Formula  Space group  Case  Method  Remark  Result
FeCo$_2$NiB$_4$  Pm, monoclinic  -  revPBE  doubtful  average DOS within approximately ±0.2 eV of the Fermi level 0.230 states/eV per atom
K2GeF6  P-3m1  -0.5% uniaxial strain along [0001]  PBE  -  calculated E$_{gap}$ 6.1 eV
CuFeV$_4$O$_{12}$  C2, monoclinic  -  PBE+U  -  largest single-site spin moment (m$_{max}$) 4.310 μB
InGaPAs  R3m, rhombohedral  +1.5% uniaxial strain along [11-20]  MACE-MPA-0 (machine-learned potential)  -  volume per atom 25 Å^3/atom